First-principles data

According to GGA-PBEsol, Cu2HgGeSeTe3 [Cm] (biaxial ε∥ = -2.4%, (001) plane) has a theoretical bandgap energy of 0.00 eV.